First-principles data

Ge6AsNO8F6 (R3) / rev-vdW-DF2 (remark: doubtful: the cell and its end members may not have kept one structure) / formation energy referenced to the R3 phases of Ge3NO4F3 and Ge3AsO4F3 -4.664 meV/atom